Calculated properties

| crystal | system | method | remark | initial-state O 1s binding-energy shift (relative to its element's mean in the defect-free film) [eV] | initial-state O 1s binding-energy shift (relative to the same atom without the defect) [eV] |
|---|---|---|---|---|---|
| a-InGaZnO4 cooled at a rate of 270 × 10¹² K/s | O atom (bonded to 2 In and 1 Zn; 3.25 Å from the defect) at interstitial H (charge +1; as a hydroxyl; nearest metals Ga at 2.5 Å, In at 2.7 Å, Zn at 3.0 Å, In at 3.2 Å and Ga at 3.6 Å) | DFT (r2SCAN) | not checked against measurements; a learned potential made the glass; without the cell's charged background, about 0.2 eV higher per unit of positive charge; with the core hole its sign may differ | -0.02 | 0.18 |